Simulation summary

crystal & symmetry & case & method & calculated smallest direct gap [eV] \\
\hline
Ga$_3$P$_2$As & P3m1 & +1.6% (0001) biaxial strain, out-of-plane dimension fixed & HSE06@PBE & 1.851 \\